First-principles data

| formula | space group | case | theory | remark | result |
|---|---|---|---|---|---|
| Ba4AgIn | P4/mmm | substitutional Cu on the Ag site, on 1 of 4 sublattice sites | r²SCAN+SOC | - | density of states N(E) averaged over approximately EF ± 0.4 eV 1.001 states/eV per atom |
| Fe6Pt2PdNi | P4mm | substitutional Ru on the Fe site (site 1 of 6), 16.7% Ru substitution | SOGGA | - | density of states N(E) averaged over approximately EF ± 0.4 eV 0.967 states/eV per atom; spin polarization P close to the Fermi level -30.86 %; M_tot per cell 13.85 μ_B; maximum spin magnetic moment on a single atom 2.816 μ_B |
| UFeSi | Pnma | neutral antisite Fe on the Si sublattice, 24 atoms/cell | GGA-PBEsol | - | density of states N(E) averaged over approximately EF ± 0.4 eV 1.498 states/eV per atom; spin polarization P close to the Fermi level 6.05 %; M_tot per cell 2.32 μ_B; maximum spin magnetic moment on a single atom 0.639 μ_B |
| Hf2Ta5MoC6 | P1 | neutral Ta vacancy (site 4 of 5), 28 atoms/cell | AM05 | - | density of states N(E) averaged over approximately EF ± 0.4 eV 0.340 states/eV per atom |
| BaSr3Pd | Pm-3m | substitutional K on the Ba site, on 1 of 8 sublattice sites | r²SCAN+SOC | - | density of states N(E) averaged over approximately EF ± 0.4 eV 0.828 states/eV per atom |
| SrAgVTe3 | P21/m | - | r²SCAN | - | density of states N(E) averaged over approximately EF ± 0.4 eV 0.466 states/eV per atom; spin polarization P close to the Fermi level 79.52 %; maximum spin magnetic moment on a single atom 2.244 μ_B |
| CrFe2Ni9 | P4/mmm | neutral Cr vacancy, 48 atoms/cell | r²SCAN | - | density of states N(E) averaged over approximately EF ± 0.4 eV 0.695 states/eV per atom; spin polarization P close to the Fermi level -17.01 %; M_tot per cell 56.55 μ_B; maximum spin magnetic moment on a single atom 3.222 μ_B |
| ordered BaLaSb0.5As0.5 | Cmcm | - | HSE | - | density of states N(E) averaged over approximately EF ± 0.4 eV 0.798 states/eV per atom; energy relative to the composition-weighted average of BaLaSb and BaLaAs in their I4/mmm forms 14.61 meV atom⁻¹ |
| D019 WCo3 | P63/mmc | - | r²SCAN | - | density of states N(E) averaged over approximately EF ± 0.4 eV 0.615 states/eV per atom; spin polarization P close to the Fermi level -0.84 %; maximum spin magnetic moment on a single atom 0.588 μ_B |
| Ba3Fe2SnO9 | P4/mmm | - | HSE | - | density of states N(E) averaged over approximately EF ± 0.4 eV 0.074 states/eV per atom; spin polarization P close to the Fermi level 91.89 %; maximum spin magnetic moment on a single atom 3.712 μ_B |
| AuCu3Sn2Bi2 | P3m1 | neutral antisite Au on the Cu sublattice (next to 1 Au, 1 Cu and 6 Sn), 32 atoms/cell | r²SCAN | - | density of states N(E) averaged over approximately EF ± 0.4 eV 0.399 states/eV per atom |
| Sr3Mg2 | P4/mbm | - | MS1 | - | density of states N(E) averaged over approximately EF ± 0.4 eV 1.040 states/eV per atom |
| CsCu4Se3 | P4/mmm | neutral Se vacancy (8-fold site), 32 atoms/cell | r²SCAN | - | density of states N(E) averaged over approximately EF ± 0.4 eV 0.586 states/eV per atom |
| AgGaAl5 | P4/mmm | substitutional Cd on the Ga site, on 1 of 4 sublattice sites | rMS-RPBEl | - | density of states N(E) averaged over approximately EF ± 0.4 eV 0.404 states/eV per atom |
| LaPd2Al2 | P4/nmm | substitutional Zn on the Pd site (4-fold site), on 1 of 16 sublattice sites | HSE | - | density of states N(E) averaged over approximately EF ± 0.4 eV 0.578 states/eV per atom |
| La4RhGa3 | Pmm2 | substitutional Zr on the La site (next to 7 Ga), on 1 of 16 sublattice sites | HSE | - | density of states N(E) averaged over approximately EF ± 0.4 eV 0.708 states/eV per atom |
| Ca3Pt6B2Si | C2/m | - | GGA-PBEsol | - | density of states N(E) averaged over approximately EF ± 0.4 eV 0.338 states/eV per atom |
| Pd2NiF8 | C2/m | - | LDA+SOC | not the ground state | density of states N(E) averaged over approximately EF ± 0.4 eV 0.533 states/eV per atom; maximum spin magnetic moment on a single atom 1.520 μ_B; max. abs. orbital moment on a single atom 0.139 μ_B |
| Mg4NiCu2 | R-3m | Au substituting for Ni, 1 in 4 | SCAN+rVV10 | - | density of states N(E) averaged over approximately EF ± 0.4 eV 0.349 states/eV per atom |
| Ru2Al3 | I4/mmm | substitutional As on the Al site (next to 9 Al and 5 Ru), on 1 of 27 sublattice sites | vdW-DF-cx | - | density of states N(E) averaged over approximately EF ± 0.4 eV 0.315 states/eV per atom |
| LaFe2 | Fd-3m | neutral interstitial O, 24 atoms/cell | HSE | - | density of states N(E) averaged over approximately EF ± 0.4 eV 0.503 states/eV per atom; spin polarization P close to the Fermi level -18.16 %; maximum spin magnetic moment on a single atom 2.830 μ_B |
| CoIn6 | P4/mmm | substitutional Zn on the In site (site 1 of 3), on 1 of 24 sublattice sites | HSEsol | - | density of states N(E) averaged over approximately EF ± 0.4 eV 0.473 states/eV per atom |
| TaRuPt4 | F-43m | - | HSE03 | - | density of states N(E) averaged over approximately EF ± 0.4 eV 0.520 states/eV per atom; spin polarization P close to the Fermi level -30.24 %; maximum spin magnetic moment on a single atom 1.940 μ_B |
| Zr2In9 | P-3m1 | substitutional Ta on the Zr site, on 1 of 6 sublattice sites | GGA-PBEsol | - | density of states N(E) averaged over approximately EF ± 0.4 eV 0.446 states/eV per atom |
| Zr3CN2 | P-6m2 | substitutional Si on the C site, on 1 of 6 sublattice sites | OFR2 | - | density of states N(E) averaged over approximately EF ± 0.4 eV 0.280 states/eV per atom |
| Zr3AlN | Cmcm | - | GGA-PBEsol | - | density of states N(E) averaged over approximately EF ± 0.4 eV 0.619 states/eV per atom |
| Sc5Ga2Te | Fmmm | substitutional Zn on the Ga site, on 1 of 8 sublattice sites | r²SCAN | - | density of states N(E) averaged over approximately EF ± 0.4 eV 1.058 states/eV per atom |
| Pt5GaP | P4/mmm | neutral Pt interstitial, 28 atoms/cell | GGA-PBEsol | - | density of states N(E) averaged over approximately EF ± 0.4 eV 0.341 states/eV per atom |
| LaNiGa | P63/mmc | neutral Ga vacancy, 24 atoms/cell | r²SCAN+rVV10 | - | density of states N(E) averaged over approximately EF ± 0.4 eV 0.882 states/eV per atom |
| A15 Cr3Ge | - | - | GGA-PBEsol | - | density of states N(E) averaged over approximately EF ± 0.4 eV 0.742 states/eV per atom |
| La2Pt4ZnGa3 | P-4m2 | neutral Ga vacancy (5-fold site), 30 atoms/cell | HSE | - | density of states N(E) averaged over approximately EF ± 0.4 eV 0.525 states/eV per atom |
| titanium disilicide | P3212 | substitutional Sn on the Si site, on 1 of 18 sublattice sites | r²SCAN | - | density of states N(E) averaged over approximately EF ± 0.4 eV 0.390 states/eV per atom |